ZnAgCr₄Te₂Se₆ (R3m, No. 160)
functional: PBEsol+DMFT
largest lasting moment of a d shell in the paramagnet: 3.326 μB
largest instantaneous moment of a d shell: 3.528 μB

In₂Y₆O (Fm-3m, No. 225), neutral vacancy on the indium sublattice, 36-atom cell, chemical potentials of the pure elements
functional: LDA
remark: doubtful: it includes the strain energy of another functional's geometry
formation energy: 3.92 eV

K4LiAg3Ti2S8 (P1)
functional: r2SCAN
remark: doubtful
hole mass (harmonic mean over directions): 1.224 m_e

Fe2TiO5 (C2/c), Mn substituting for Fe, 1 in 8
functional: r2SCAN
net spin moment of the cell: 1 μB
largest spin moment on one atom: 3.854 μB